Calculated properties

Calculations on BaBr2·2H2O in C2/c, #15 with r2SCAN shifted to the HSE06 gap yield a n(0) of 1.75, a high-frequency dielectric constant of 3.05, a n(589 nm) of 1.77, a birefringence Δn at long wavelengths of 0.032, a birefringence at a wavelength of 589 nm of 0.032 and an Abbe value of 38. Experimentally, it has a refractive index of 1.7266 (monoclinic, anisotropic crystal).
With r2SCAN+rVV10, we obtain for CeSc2I6 in C2/m, #12 a ΔE_hull of 35 meV atom⁻¹, an E_coh per atom of 3.75 eV per atom, a ρ_calc of 5.13 g/cm3 and a formation energy with SOC of -1.345 eV per atom.
With r²SCAN, we obtain for Mg3MnTa3N8 in R-3m, #166 a DOS at the Fermi level (SOC included) of 0.16 per eV per atom and a cohesive energy including spin-orbit coupling of 5.74 eV per atom.
Calculations on Ca3Zn8In in R3m with r²SCAN yield a g(EF) of 0.38 per eV per atom.
Calculations on CaPt2GaSn in P4/nmm with r²SCAN yield a heat of formation of -0.84 eV per atom.
Calculations on Li2MnBr5 in Cm, #8 with r2SCAN+U+rVV10 yield a me*[010] of 0.36 m0, a conduction-band effective mass at 8° from the a axis of 2.0 m0 and a conduction-band effective mass at 8° from the normal to the (001) plane of 25 m0.
Calculations on CsNaAgAs in P21/m, #11 with r2SCAN+rVV10 yield a ΔE_hull of 33 meV atom⁻¹, an E_coh per atom of 2.48 eV per atom and a ρ_calc of 4.46 g/cm3.
Calculations on SrCaIrGa in R3m, #160 with r2SCAN+rVV10 yield a L* of 74, a CIE a* of -6, a yellowness (b*) of -6 and a C* value in CIELAB color space of 8.
With r²SCAN, we obtain for Pt19Ge12 in C2, #5 a NN Pt–Ge separation of 2.38 Å.
Calculations on Ta4Cr in I4/m, #87 with r²SCAN yield an absolute value of eQV_zz/h at the chromium nucleus of 3.69 MHz and a maximum chromium nuclear quadrupole resonance (NQR) frequency of 1.84 MHz.
With r²SCAN, we obtain for BaCa2Zn2Sn2 in R-3m, #166 an interband transition threshold of 0.42 eV, a solar absorptivity of the opaque material of 49 %, a luminous transmittance of a 10 nm thick film of 17 %, a spectral extent of optical hyperbolicity of 0.00 eV and an average interband ε₂ between 800 and 2500 nm of 12.
Calculations on Cu2HgMnSe4 in I-42m, #121 with r²SCAN yield a heat of formation of -0.37 eV per atom.